{"compound": "Cl-terminated Ge(001)-(2×1)", "system": "neutral Te atom on Ge's site, surface cell area 1.28 nm²", "method": "RPBE//r2SCAN+rVV10", "remark": "r2SCAN+rVV10 missed its lab check", "surface-layer segregation energy, referenced to the ninth layer, negative if favourable [eV]": -1.09, "E_seg(9→2), negative = favourable [eV]": -0.95, "segregation energy from the ninth to the third atomic layer (between the dimer rows), negative if favourable [eV]": -0.23, "segregation energy from the ninth to the fourth atomic layer (between the dimer rows), negative if favourable [eV]": -0.30, "ΔE_seg (L9 → L4, sub-dimer-row site), <0 favourable [eV]": -0.03, "segregation energy from layer 9 to layer 6, negative if favorable [eV]": -0.07}
{"compound": "CoSi2", "space_group": "Fm-3m", "system": "added Cu atom, having taken the site of one Co, which it pushed off", "method": "r2SCAN + defect scattering theory", "remark": "not checked against measurements; less reliable, as a host atom has left its site", "specific residual resistivity (dilute limit) [μΩ cm per at.%]": 9.96}
{"compound": "reaction Hf(NH3)Cp2* → Hf(NH2)Cp2* + H* on Hf/N-terminated HfN(100)", "method": "harmonic transition-state theory on RPBE//rev-vdW-DF2", "remark": "the barrier may be far too high, as the path may not begin at the reactant's lowest pose; DFT didn't follow the whole path", "log10 k_fwd (s⁻¹) at 200 °C": 2.4, "log10 k_fwd (s⁻¹) at 300 °C": 4.3, "log10 k_fwd (s⁻¹) at 400 °C": 5.6, "log10 of the reverse rate coefficient in s⁻¹ per surface site at 300 °C, for unit coverages of the reacting species": -11.3}
{"compound": "monoclinic ZrO2", "space_group": "#14", "system": "Ag at the Zr position, charge +2, spin 1/2, about C1 symmetry, nucleus: O with 4 Zr at 2.16 to 2.28 Å, 2.54 Å from the atom with the most spin", "method": "PBEsol on HSE06 geometries", "remark": "a lower, rearranged state exists", "isotropic hyperfine parameter a for ¹⁷O [MHz]": -4.97, "A_dip(¹⁷O) (A∥ = A_iso + 2A_dip) [MHz]": -6.29, "¹⁷O quadrupolar coupling constant C_Q [MHz]": -0.49, "∫(ρ↑ − ρ↓) dV over the atom's Voronoi cell [electrons]": 0.038}